DFT results

Hf2H4SeS3 (No. 8); r²SCAN+D3(BJ) (remark: doubtful: the cell and its end members may not have kept one structure); energy of mixing from HfH2Se2 and HfH2S2 in the C2/m structure: 0.433 meV/atom